Simulation summary

## tetragonal NbP (103) on top of orthorhombic Sb2S3 (101)
r2SCAN+rVV10 results
shortest distance across: 2.48 Å
interface dipole: -0.02 eV

## a-HfO2 with a crystalline HfTaN2 metal gate, with 7 interfacial O atoms per nm²
r2SCAN with HSE06 band edges results
remark: a learned potential made the glass; doubtful
hole barrier: 3.412 eV

## orthorhombic Ag3Sn (001) on top of orthorhombic PtSi (100)
r2SCAN+rVV10 results
work of separation: 1.96 J/m²
shortest distance across: 2.38 Å
contact potential: -0.70 eV

## ZrSi2 on Si(110), with segregated B
r2SCAN results
interface energy: 1.27 J/m²

## ScAu on F-terminated diamond (111)
r2SCAN with HSE06 band edges results
remark: this method failed its lab check
electron barrier: 0.29 eV
hole barrier: 5.01 eV

## interface between Mg (0001) and Ta-terminated tungsten carbide-type TaN (0001)
r2SCAN+rVV10 results
remark: this method failed its lab check
work of separation: 2.82 J/m²
work of adhesion (at most twice the metal's surface energy): 1.33 J/m²
contact angle: 0 degrees

## orthorhombic Ag2SO4 (111) on top of rock-salt MgO (100)
r2SCAN+rVV10 results
work of separation: 0.71 J/m²
shortest distance across: 2.13 Å
interface dipole: 0.37 eV

## Hf3Y on amorphous HfSiO4
r2SCAN with HSE06 band edges results
remark: a learned potential made the glass; doubtful
hole barrier: 5.077 eV

## Ni(111) on Al2SiO5(001) (andalusite structure)
r2SCAN+rVV10 results
remark: this method failed a lab check: a work of adhesion's change between two substrates
work of separation: 1.05 J/m²
work of adhesion (at most twice the metal's surface energy): 1.05 J/m²
contact angle: 125 degrees

## kagome CoSn (0001) on top of rhombohedral Sr3P2O8 (0001)
r2SCAN+rVV10 results
shortest distance across: 2.56 Å
interface dipole: 2.32 eV

## WTeSe/PtS2 heterobilayer
HSE06 with r2SCAN's spin-orbit shift results
calculated lower sheet's gap: 2.621 eV
calculated upper sheet's gap: 1.493 eV

## C incorporated on Ge or Si sites at the boundary between the Si0.5Ge0.5 layer and the underlying Si(001), 1.69 x 10^14 cm^-2
HSE06 results
remark: the alloy is an ordered stand-in
segregation energy (from the interior of Si): -0.04 eV
segregation energy (from the interior of Si0.5Ge0.5): -0.20 eV
partition energy (inside Si0.5Ge0.5 less inside Si): 0.15 eV
shift of the band offsets (Si0.5Ge0.5 less Si): 0.00 eV